Within ωB97M-V/SMD//B3LYP-D4, Si-N bond breaking by H2O (aqueous, Si3N4 cluster model Si(OH)3-NHSiH3) (associative mechanism in pure water, 3 extra explicit H2O, alternative to the lowest-energy path found) (remark: this method missed its lab check; ωB97M-V's Si-N barriers are far below those from measured etch rates) is found to have a Δ‡G at 25 °C (greatest increase from the reactants or any preceding local minimum) of 91.8 kJ/mol.
the reaction CHF2OCH3(g) + e⁻ → CH3OCHF⁻(g, rearranged) + F(g) (parent molecule: difluoromethyl methyl ether) was studied in ωB97M-V//ωB97X-D3(BJ) (remark: not checked against measurements), where its Eth (thermochemical, 0 K) equals 2.35 eV.
Within transition-state theory on optB88-vdW//r²SCAN+rVV10 (no better than guessing on published processes), the initial uptake of (diisopropylamino)silane after the inhibitor butanethiol (100 Pa; a full layer wherever it stays) on bare Cu(111) versus methylated amorphous SiO2 (a model of SiOCH), with 2.8 Si-CH3 and 1.4 OH per nm² (precursor partial pressure 10 Pa) (remark: r2SCAN+rVV10 missed its lab check on sticking probabilities; first steps on ideal surfaces, not a film's selectivity; one patch of a glass that a learned potential made; the slab may have a lower form; this approach missed its lab check on selectivity; uptake on Cu(111) is rough) is found to have a log10 of the relative uptake rate on Cu(111) versus SiOCH at 150 °C of -37.1 and a log10 of the relative uptake rate on Cu(111) versus SiOCH at 250 °C of -29.8.
CH3N(C)CHCH2N(CH2)CH2 adsorbed on CoAl(110) exposing both Al and Co atoms was studied in rev-vdW-DF2 (remark: this method missed its lab check), where its formation energy E_f with respect to gaseous CH4, NH3 and H2 equals 6.20 eV.
a 5-layer stack of WSe2 in AbA BaB AcA CbC BcB stacking (sites lettered from the bottom, anions in capitals) was studied in optB86b-vdW (remark: not checked against measurements), where its calculated bandgap energy equals 1.05 eV.
Within r²SCAN+rVV10 on r²SCAN geometries, one impact of a neutral 50 eV Ar atom on bare Cu(111) slab (incident along the normal, on a line that passes 0.71 Å from Cu at the top and 1.90 Å from Cu at the top, slab at 0 K, at the moment of the greatest force on the projectile) (remark: not checked against measurements; one trajectory, not a mean) is found to have a P.E. w.r.t. the resting slab and a non-interacting projectile of 23.65 eV.
substitutional Y on the Mo site in freestanding 2H-MoS2 monolayer was studied in rev-vdW-DF2 (remark: not checked against measurements), where its formation enthalpy of the neutral defect with respect to hcp Y and bcc Mo equals 1.13 eV.
Cl-atom loss on electron ionization of gaseous HfH2Cl2 (products: HfH2Cl⁺ + Cl + 2 e⁻) was studied in B2GP-PLYP-D3(BJ)//ωB97X-D3(BJ) (remark: not checked against measurements), where its Eth (thermochemical, 0 K) equals 12.95 eV.
Within harmonic transition-state theory on rev-vdW-DF2, the reaction Ir(C2H4)2(acac)* + O* → Ir(CH3C(O)CC(CH3)O)(C2H4)2* + OH* on Ir(111) (acac: acetylacetonate) (remark: this method missed its lab check on barriers; the barrier may be too low, as DFT didn't follow the whole path) is found to have a log10 of the forward rate coefficient in s⁻¹ per surface site at 200 °C, for unit coverages of the reactants of -0.4, a log10 of the forward rate coefficient in s⁻¹ per surface site at 300 °C, for unit coverages of the reactants of 2.0, a log10 of the forward rate coefficient in s⁻¹ per surface site at 400 °C, for unit coverages of the reactants of 3.8 and a log10(k_rev/s⁻¹) at 300 °C, per site at unit coverages of -0.6.
Within rev-vdW-DF2 on r²SCAN+rVV10 geometries, 1T-TiS2 monolayer, free-standing, with one top-side S point vacancy and one Cu atom (remark: the same calculation in r2SCAN+rVV10 missed its lab check) is found to have a depth of the deepest binding site below the free-atom energy (positive if bound) of 2.89 eV, an energy at the penetration transition state, referenced to the free atom of -1.77 eV, an energy at the global minimum site vs. adatom on the pristine sheet of 0.22 eV and an ETS for penetration vs. adatom on the pristine sheet of 1.33 eV.
Within CCSD(T)//ωB97X-D3(BJ), gaseous IrOCl3 (name: trichlorooxoiridium) (remark: not checked against measurements; a ground state's spin is unsure) is found to have an EA_ad of 3.75 eV.
Within DD-PBE0 on HSE06 geometries, an interstitial fluorine atom paired with nitrogen substituting for oxygen (F_i–N_O) in α-quartz silica (P3221, trigonal) (-1 charge state, S = 1/2, symmetry close to C1) is found to have a sum of F atomic spin populations of 0.07 electrons, a sum of N atomic spin populations of 0.87 electrons, a sum of O atomic spin populations of 0.05 electrons and a sum of Si atomic spin populations of 0.01 electrons.
SiHF(ads) on TiSi2(111) (C54 phase, Si termination) with a precoverage of 17.6 Si/nm² (supercell area of 1.36 nm²) was studied in optB88-vdW//rev-vdW-DF2 (remark: the same calculation in rev-vdW-DF2 missed its lab check on clean surfaces; the surface itself rearranges; the layer rearranges into a lower form than its reference; the layer has a lower arrangement that the search missed; the search may have missed a lower arrangement of the layer), where its formation energy E_f with respect to gaseous HF, SiH4 and H2 equals -2.16 eV and its adsorption energy difference from the bare surface (positive if weaker) equals -0.60 eV.
Within HSE06, O-site N in amorphous In-Zn mixed oxide ([In]:[Zn] = 1:5) (on the site of a host O formerly bound to Zn (1.93 Å), Zn (1.99 Å), Zn (2.04 Å) and Zn (2.07 Å)) (remark: a learned potential made the glass; not checked against measurements, and a related check on crystals missed; one site in one model) is found to have a (1+/1-) defect level above the top of the valence band of 1.70 eV.
The reaction Ti-O + H2O → Ti-OH + H-O of one molecule with one Ti-O bond in TiSi2O6 (amorphous) (local environment of one typical 1.8 Å bond: 5 O around the attacked Ti, 1 Si and 1 Ti on the leaving O, whose remaining bond makes 123° with that bond) was studied in PBE0-D3(BJ) on r²SCAN+rVV10 geometries (remark: not checked against measurements; a learned potential made the glass; other bonds change too; the search is unsure in glasses with a metal), where its reactant complex energy with respect to the isolated molecule and the empty glass equals -0.63 eV.
Within r²SCAN on r²SCAN+rVV10 geometries, an Si_Al–C_N complex at the 180° domain wall lying in the (10-10) plane of wurtzite AlN (IDB* inversion domain boundary, zigzag, net defect charge 0e, x, y, z = (0.333, 0.667, 0) and (-0.333, 0.333, 0) in the nonpolar parent phase, one defect in every 93 Å² of boundary) (remark: not checked against measurements) is found to have a trapping energy of the defect at the domain wall, positive if attractive of 0.054 eV and an absolute energy difference between the two domains of 0.000 eV.
Intact adsorbed SiH3(NEt2) on bare NiAl(110) surface (θ = 1.08 nm⁻²) was studied in r²SCAN on r²SCAN+rVV10 geometries, where its WF after adsorption equals 3.59 eV.
An interstitial boron atom (B_i) in 4H-silicon carbide (4H polytype, charge +2, spin 1/2, about C3v symmetry, nucleus: B with 3 C at 1.66 to 1.67 Å and 3 Si at 2.15 Å, part of the defect and with the most spin) was studied in HSE06 (remark: in a test radical the isotropic part was over 25% off the all-electron value), where its isotropic hyperfine parameter a for ¹¹B equals 249 MHz and its axial part b of the boron-11 hyperfine tensor (where A∥ = a + 2b) equals 28.8 MHz.
Within LAK on r²SCAN geometries, an O atom (bonded to 2 In, 1 Ga and 1 Zn; 2.79 Å from the defect) at an O vacancy (charge 0; the missing O was bonded to 1 In, 1 Ga and 1 Zn; nearest metals Ga at 1.6 Å, In at 2.4 Å, Zn at 2.5 Å, Zn at 2.8 Å and In at 3.0 Å) in a-InGaZnO4 obtained at a quenching rate of 270 K ps⁻¹ (remark: such values missed their lab check; a learned potential made the glass; it may ionize in a larger cell) is found to have a ¹⁷O QCC (C_Q) of 1.85 MHz.
Within r²SCAN + transition-state theory with a kT/h prefactor, vacant O site near the boundary between non-crystalline Al2O3 and non-crystalline InGaZnO4 (5.1 Å into the amorphous Al2O3 from interface 1, total charge +1, reaction: H in the O vacancy → the vacancy + H on a nearby anion) (remark: one path at one site in one model; not checked against measurements) is found to have a log10 of the forward rate constant (s⁻¹) from the ZPE-corrected barrier at 125 °C of -16.5, a log10 of the forward rate constant (s⁻¹) from the ZPE-corrected barrier at 400 °C of -4.3, a log10 of the ZPE-corrected reverse rate constant in s⁻¹ at 125 °C of 7.2 and a log10 of the ZPE-corrected reverse rate constant in s⁻¹ at 400 °C of 9.8.
Ta(CH3CH(CH2)CH3)(CH3)3Cl adsorbed on Al-terminated Al3Ta(110) was studied in r²SCAN+rVV10//rev-vdW-DF2 (remark: the same calculation in rev-vdW-DF2 missed its lab check; some starts fell apart, so it may be short-lived), where its energy of formation from Ta(s), CH4(g), HCl(g) and H2(g) equals 3.53 eV.
Within r²SCAN, W (Im-3m) (in biaxial tension in (100), equal strains in the plane, free along its normal) is found to have a dilatation (V − V0)/V0 at ε_biaxial = 9.5% of 11.3 % and a dilatation (V − V0)/V0 at ε_biaxial = 10% of 10.7 %.
An O atom (of a hydroxyl; neighbours Zn at 2.06 Å (which has 5 O), In at 2.12 Å (6 O); H at 0.971 Å; 0.97 Å from the defect) at interstitial H (charge -1; as a hydroxyl; nearest metals In at 2.4 Å, Zn at 2.5 Å, In at 2.6 Å, Zn at 2.6 Å and Ga at 3.5 Å) in amorphous indium gallium zinc oxide with an atomic ratio of In:Ga:Zn = 1:1:4 was studied in r²SCAN ΔSCF (remark: a learned potential made the glass; it may ionize in a larger cell; metals trap two of the electrons, and in HSE06 such forms are almost never as stable as charge +1; without the cell's charged background, about 0.2 eV higher per unit of positive charge), where its O 1s core-level binding energy shift relative to the O average in the defect-free film equals 0.25 eV.
Within ωB97M-V//ωB97X-D3(BJ), the gas-phase dissociative electron attachment e⁻ + Rh(acac)2 → Rh(acac) + acac⁻ (acac: acetylacetonato) (remark: not checked against measurements; a ground state's spin is unsure; spin-contaminated) is found to have an Eth (thermochemical, 0 K) of 1.23 eV.
interstitial H near the interface of Si3N4 on Si(001) (1.3 Å into the amorphous Si3N4 from interface 2, bonded to 1 N at charge +1, bonded to 1 Si at charge -1, Fermi level at the VBM of Si, against H2 molecules) was studied in HISS (remark: one site in one model; a lower state of another sort isn't counted; the defect moves or rebonds away from this site; not checked against measurements), where its E^f (q = 0) equals 1.62 eV.
the gas-phase reaction BBr3(PMe3) → BBr3 + PMe3 was studied in a collision-limit estimate on r²SCAN-D4//PBE0-D3(BJ) (remark: not checked against measurements), where its log10 of an upper bound on the high-pressure rate constant in s⁻¹ at 200 °C equals 2.3, its log10 of an upper bound on the high-pressure rate constant in s⁻¹ at 300 °C equals 5.2 and its log10 of an upper bound on the high-pressure rate constant in s⁻¹ at 400 °C equals 7.2.
CuHf4Si4 (C2/m, monoclinic) (relaxed using the r2SCAN functional, b the shortest axis and a the longest) was studied in HSE06, where its average Fermi velocity equals 5.91 ×10⁵ m/s.
Within transition-state theory on optB88-vdW//r²SCAN+rVV10, the reaction [C2H3O2]* + Ru(tmm)(CO)3 → [C2H3O2]Ru(tmm)(CO)2* + CO (Ru(tmm)(CO)3 = tricarbonyl(trimethylenemethane)ruthenium) at a full inhibitor layer of acetic acid (bound by AcOH + OH* → C2H3O2* + H2O; 4.5 per nm²) on hydroxylated monoclinic ZrO2(-111), with 4.5 bridging OH per nm² (1.33 nm² cell, gas at 10 Pa) (remark: not checked against measurements; with estimated vibrations) is found to have a log₁₀ of the net reaction rate per surface site (s⁻¹) at 150 °C, side reactions ignored of -15.1, a log₁₀ of the net reaction rate per surface site (s⁻¹) at 250 °C, side reactions ignored of -12.4 and a log₁₀ of the net reaction rate per surface site (s⁻¹) at 350 °C, side reactions ignored of -10.5.
The reaction HF(g) → HF(surface, split or whole) on rearranged form of amorphous Si3N4 with NH2 and NH, after adsorbing 5.2 HF per nm² (1.16 nm² cell) was studied in r²SCAN+rVV10 (remark: not checked against measurements; a rebuilt layer, which a real surface needn't reach; its edge-sharing tetrahedra may be unusually reactive; one patch of a glass that a learned potential made), where its mean ΔE_rxn from zero up to this coverage equals -2.01 eV and its interval-averaged reaction energy (coverage from 3.4/nm² to the current coverage) equals -1.69 eV.
Within LAK on r²SCAN geometries, an In atom (neighbours O at 2.03, 2.08, 2.09 and 2.11 Å; nearest metal Zn at 2.98 Å; 2.65 Å from the defect) at interstitial H (charge 0; as H on metal; nearest metals Zn at 1.7 Å, Zn at 1.9 Å, In at 2.1 Å, In at 2.7 Å and Zn at 3.1 Å) in amorphous In-Zn-O with In:Zn = 1:3 (remark: a learned potential made the glass; the structure isn't a minimum in HSE06; this form is never the stable one in HSE06) is found to have a s-projected atomic spin population (PAW sphere) of -0.002 electrons, a p contribution to the atom's net spin in its projector augmented-wave (PAW) sphere of -0.003 electrons and a d-orbital spin population in the atom's PAW sphere of 0.000 electrons.
Within scalar-relativistic LDA, a single gas-phase pair of neutral Li and Re atoms (lowest potential curve found, separated-atom asymptote set to zero) (remark: not checked against measurements; lacks spin-orbit coupling, which matters here) is found to have an interatomic potential energy U(r) at r = 1.3 Å of 6.675 eV, an interatomic potential energy U(r) at r = 1.4 Å of 4.567 eV, an interatomic potential energy U(r) at r = 1.5 Å of 3.275 eV, an interatomic potential energy U(r) at r = 1.6 Å of 2.087 eV, an interatomic potential energy U(r) at r = 1.8 Å of 0.295 eV and an interatomic potential energy U(r) at r = 2 Å of -0.673 eV.
an excess oxygen atom in a-Ir45Ta55 (one simulation cell, energetically preferred site, four Ta atoms at 2.00, 2.04, 2.06 and 2.10 Å, ZPE neglected) was studied in r²SCAN (remark: not checked against measurements; a site's energy may be too low, if the glass itself settled; a learned potential made the glass), where its absorption energy per atom at the most stable site relative to triplet-state O2 gas equals -3.69 eV.